First-principles data

Q: What does HSE06 give for NiMn5 (space group P-62m)?
A: The computed band gap E_g is 0.00 eV.

Task: estimate the N12 result for the (110) surface plane of ZnNbSc2 (space group P4/mmm) (8.7 Å thick film).
Answer: computed band gap E_g 0.00 eV

Q: What does HSE06 give for the (001) surface plane of Ag2Te3 (space group Immm) (5.0 Å thick film)?
A: The computed band gap E_g is 0.00 eV.

Task: estimate the HISS result for Co6Al7Ga (space group Pm).
Answer: computed band gap E_g 0.00 eV

Task: estimate the TASK result for SrLiP (space group P63/mmc).
Answer: computed band gap E_g 2.53 eV

Task: estimate the PBEsol+DMFT result for Mn2Ge (space group P-62m).
Answer: computed band gap E_g 0.00 eV

Q: What does HSE06 give for the (110) surface plane of PdIr4Nb5 (space group P4/mmm) (6.0 Å thick film)?
A: The computed band gap E_g is 0.00 eV.

Task: estimate the HSEsol result for the (100) surface plane of HgCuSI (space group Pna21) (10.6 Å thick film).
Answer: computed band gap E_g 2.17 eV

Task: estimate the HSE06 result for a (10-10) film of Hf6ZnSn2 (about 13 Å thick (on the ordered crystal's own axes), with Pb for the outermost Sn).
Answer: computed band gap E_g 0.00 eV

Q: What does HSE06 give for Sn2GeSi3C2 (space group Pm)?
A: The computed band gap E_g is 0.00 eV.

Q: What does HSE06+D3(BJ) give for a sheet of TaNi2Te3 (space group P21/m) (2 layers)?
A: The computed band gap E_g is 0.00 eV.

Q: What does r2SCAN+D3(BJ) give for the (11-20) surface plane of Ga2VNb3C2 (space group P3m1) (7.7 Å thick film)?
A: The computed band gap E_g is 0.00 eV.

Q: What does HSE06 give for MgBa2S2Br2 (space group Fmmm)?
A: The computed band gap E_g is 3.45 eV.

Q: What does GGA-PBEsol give for dicopper trioxide (space group Fdd2)?
A: The computed band gap E_g is 0.15 eV.

Q: What does PBEsol+DMFT give for the (110) surface plane of Ni4HfMg3 (space group P4/mmm) (4.3 Å thick film)?
A: The computed band gap E_g is 0.00 eV.

Task: estimate the r2SCAN0 result for InAl2Ga3Sb3As3 (space group P1) (remark: doubtful).
Answer: computed band gap E_g 1.43 eV

Q: What does HSE06 give for the (010) surface of AuAl (space group Pnma) (7.0 Å film)?
A: The computed band gap E_g is 0.00 eV.
As measured, bulk AuAl (monoclinic B31, P21/m) has a band gap of 0 eV (metallic, no gap).

Q: What does LDA give for Mn2YPN (space group Cmcm)?
A: The computed band gap E_g is 0.00 eV.

Q: What does SCAN+rVV10 give for Ag3PTe4 (space group Pmn21) (remark: doubtful: the gap is so narrow that the bands may be crossed or inverted)?
A: The computed band gap E_g is 0.02 eV.

Q: What does HSE06 give for Cu4PtPd3 (space group Im-3m)?
A: The computed band gap E_g is 0.00 eV.

Q: What does HSE06 give for the (10-10) surface of TiCu2 (space group P63/mmc) (4.2 Å film)?
A: The computed band gap E_g is 0.00 eV.

Task: estimate the PBEsol+SOC result for U2PN2 (space group I4/mmm) (remark: doubtful).
Answer: computed band gap E_g 0.00 eV

Task: estimate the HSE06 result for a (100)-cut slab of ScNaK2F6 (≈12 Å thick, F → Br substitution at the outermost F sites).
Answer: computed band gap E_g 5.20 eV

Task: estimate the HISS result for the (111) surface plane of dicesium cerium hexachloride (space group Fm-3m) (6.1 Å thick film).
Answer: computed band gap E_g 4.04 eV

Q: What does HSE06 give for the (100) surface plane of ordered InP0.6Sb0.4 (space group C2) (9.7 Å thick film)?
A: The computed band gap E_g is 1.46 eV.

Task: estimate the r²SCAN result for orthorhombic CoMnSi (space group Pnma).
Answer: computed band gap E_g 0.00 eV

Task: estimate the HSE06 result for the (100) surface plane of Sn2Sc2Mg (space group P4/mbm) (11.1 Å thick film).
Answer: computed band gap E_g 0.00 eV

Q: What does HSE06 give for the (101) surface plane of Zn4IrSc5 (space group P4/mmm) (12.8 Å thick film)?
A: The computed band gap E_g is 0.00 eV.

Q: What does HISS give for the (001) surface of PtAg8 (space group I4/mmm) (4.0 Å film)?
A: The computed band gap E_g is 0.00 eV.

Task: estimate the r²SCAN result for a (110)-cut slab of gadolinium chromate(V) (≈10 Å thick, O → S substitution at the outermost O sites).
Answer: computed band gap E_g 0.00 eV

Task: estimate the optB88-vdW result for GaAu5Ba2 (space group I4mm).
Answer: computed band gap E_g 0.00 eV

Q: What does rev-vdW-DF2 give for Sn2Pt2NbSc (space group Pmn21)?
A: The computed band gap E_g is 0.50 eV.